Calculated properties

The band of the C-C stretch of CH bonded to two C and Ru (the 3rd highest in wavenumber of 4 such; one mode per cell) at the reacting site after the step RuCp2 → C10H9Ru* + H* (RuCp2 dissociates at a C-H bond of a ring) on uncovered (0001) face of ruthenium (1.0 nm² cell) was studied in PBEsol (remark: the product may have lower forms), where its mean length of the stretching bonds equals 1.433 Å.
Within rev-vdW-DF2, the band of the O-H stretch of hydrogen-bonded OH bonded to Si (2 modes per cell) at the reacting site after the step Hf-O-H* + SiH(NMe2)3 → Hf-O-SiH(NMe2)2* + HNMe2 (earlier: HfCl4 binds at O-H and loses Cl as HCl, then H2O replaces the grafted group's Cl with OH, releasing HCl (three times)) on α-cristobalite SiO2(101) with a single-silanol density of 4.9 nm⁻² (1.6 nm² cell) (remark: the product may have lower forms) is found to have a mean length of the stretching bonds of 1.003 Å.